Simulation summary

SrMn(AsO4)2 (C2/m) by GW (G0W0 from r²SCAN) -> theoretical minimum direct band gap 3.80 eV, theoretical energy gap including spin-orbit interaction 3.73 eV, Z_VBM 0.72, quasiparticle weight at the conduction band minimum 0.70
ScMgAl4 (F-43m) by r2SCAN -> reflectance at 450 nm 60 %, reflectance at 550 nm 58 %, reflectance at 633 nm 68 %, reflectance at 650 nm 66 %
ScZrSe2 (Imm2) by r2SCAN -> orbital-resolved DOS at EF for Sc 3d (eV⁻¹ per Sc atom) 0.59, orbital-resolved DOS at EF for Zr 4d (eV⁻¹ per Zr atom) 0.57, orbital-resolved DOS at EF for Se 4p (eV⁻¹ per Se atom) 0.036
LuHCl (R-3m) by r²SCAN+rVV10 -> L* 60, redness (a*) -5, CIE 1976 b* coordinate -2, C* value in CIELAB color space 5
HfSnO4 (I-4m2) by r²SCAN shifted to the HSE06 gap -> direct absorption edge (α = 1 μm⁻¹) 5.43 eV, theoretical offset of the absorption onset above the band gap 0.56 eV, direct absorption edge (α = 10 μm⁻¹) 5.97 eV, direct-transition absorption coefficient α(589 nm) 0.00 per μm, η_max of an ideal 0.5 μm thick solar cell (direct transitions only) 0.0 %
CeVOTe2 (C2/m) by r2SCAN -> magnetisation μ0M 0.32 T, spin polarization at the Fermi level 87 %
BaRhF6 (R-3m) by r2SCAN -> fully spin-polarised energy range at the top of the valence band 0.34 eV, onset of opposite-spin states above the bottom of the conduction band 2.16 eV
Zr2Ti3Nb2 (C2/m) by r2SCAN -> orbital-resolved DOS at EF for Zr 4d (eV⁻¹ per Zr atom) 0.93, orbital-resolved DOS at EF for Ti 3d (eV⁻¹ per Ti atom) 1.17, orbital-resolved DOS at EF for Nb 4d (eV⁻¹ per Nb atom) 0.99